{"compound": "low-density a-InGaZnO4 model with ρ = 5.24 g·cm⁻³", "system": "O atom (bonded to 2 In and 1 Ga; 3.13 Å from the defect) at an O vacancy holding one H (charge -1; as H on metal; the missing O was bonded to 2 In and 2 Zn; nearest metals Zn at 2.1 Å, In at 2.2 Å, In at 2.3 Å, Zn at 2.3 Å and Ga at 3.4 Å)", "method": "DFT-r2SCAN", "remark": "such values missed their lab check; a learned potential made the glass; it may ionize in a larger cell; metals trap two of the electrons, and in HSE06 such forms are almost never as stable as charge +1", "¹⁷O quadrupolar coupling constant C_Q [MHz]": 4.76, "quadrupolar asymmetry parameter η_Q": 0.44}